First-principles data

HSE06 gives the N_O-N_O complex in m-HfO2 (charge +2, spin 1, on the O site with 3 Hf at a mean 2.08 Å and the O site with 3 Hf at a mean 2.08 Å, about C1 symmetry, nucleus: Hf with 5 O at 2.01 to 2.16 Å and 2 N at 2.22 to 2.35 Å, 2.22 Å from the atom with the most spin) (remark: the isotropic part lacks core polarization) an isotropic hyperfine coupling constant of ¹⁷⁷Hf of -15.7 MHz and a ¹⁷⁷Hf dipolar HFC A_dip (A∥ = A_iso + 2A_dip) of 4.79 MHz.